DFT results

Ti2SSe3, sheet
functional: PBEsol
remark: doubtful
effective mass of electrons: 0.63 m0

Zn4S3Se in Pm, under uniaxial strain of -0.75% in the [001] direction
functional: LDA
effective mass of electrons: 0.16 m0

Na2Hf3Cl8 in R3m, (11-20)-plane biaxial strain: +1.5%
functional: rev-vdW-DF2
remark: doubtful: the gap is so narrow that the bands may be inverted
effective mass of electrons: 0.72 m0

Cs2LiBiCl6 in P4/mmm
functional: PBEsol+D3(BJ)
effective mass of electrons: 0.21 m0

InGaAl4P6 in C222, under uniaxial strain of -0.75% in the [010] direction
functional: WC
remark: doubtful
effective mass of electrons: 0.33 m0

AgNCO in R3m, fixed NaNCO cell
functional: LDA
effective mass of electrons: 0.70 m0

Mg2HfTiO6 in Fm-3m
functional: PBE
effective mass of electrons: 0.28 m0

CdTiNSb in P3m1
functional: TPSS
effective mass of electrons: 0.45 m0